First-principles data

Within r2SCAN, Re substituting for Ag in PtAg3 (Pm-3m) (1 in 24) is found to have a substitution energy of 2.12 eV.
Within r²SCAN+D3(BJ), cadmium incorporated on the tantalum sublattice (site 1 of 2) in 4Hc-tantalum diselenide (1 in every 12 substituted) is found to have a substitution energy of 3.03 eV.
Within PET-MAD-S 1.6 (machine-learned potential), antimony incorporated on the niobium sublattice in cubic niobium-tin (1 in every 24 substituted) is found to have a substitution energy of 0.99 eV.
Indium incorporated on the silver sublattice in AgPd<sub>2</sub>Se<sub>4</sub> (I4<sub>1</sub>/amd, tetragonal) (1 in every 4 substituted) was studied in HSE06, where its substitution energy equals -0.45 eV.
Ta substituting for Nb (site 2 of 2) in Nb3SnS6 (P6322) (1 in 12) was studied in HSE06, where its substitution energy equals 0.09 eV.
O substituting for N (next to 4 Sc and 2 Y) in YSc6InN8 (C2/m) (1 in 16) was studied in HSE06, where its substitution energy equals -2.91 eV.
I substituting for S (next to 3 Bi) in Bi3SbS3Te3 (Cm) (1 in 9) was studied in PET-OMat-S (machine-learned potential) (remark: doubtful: it includes the strain energy of another functional's geometry), where its substitution energy equals -0.25 eV.
Sb substituting for Si (site 1 of 2) in NbMoSi2C4 (P3m1) (1 in 8) was studied in rev-vdW-DF2 (remark: doubtful: it includes the strain energy of another functional's geometry), where its substitution energy equals 3.22 eV.
Within r²SCAN-L, tungsten incorporated on the ruthenium sublattice in ruthenium diboride (Pmmn, orthorhombic) (1 in every 8 substituted) is found to have a substitution energy of -0.24 eV.
Within r2SCAN, nickel incorporated on the cobalt sublattice (11-fold site) in Co<sub>6</sub>CaAs<sub>4</sub> (P-6m2, hexagonal) (1 in every 18 substituted) is found to have a substitution energy of -0.27 eV.
Within r2SCAN, zinc incorporated on the manganese sublattice in MnCs<sub>2</sub>F<sub>5</sub> (P4/mmm, tetragonal) (1 in every 4 substituted) (remark: not the ground state; doubtful: two programs disagree under PBEsol) is found to have a substitution energy of 1.89 eV.
Within PBEsol, magnesium incorporated on the indium sublattice (site 1 of 3) in Ga<sub>3</sub>In<sub>3</sub>B<sub>2</sub>As<sub>8</sub> (Pm, monoclinic) (1 in every 6 substituted) (remark: doubtful) is found to have a substitution energy of -0.36 eV.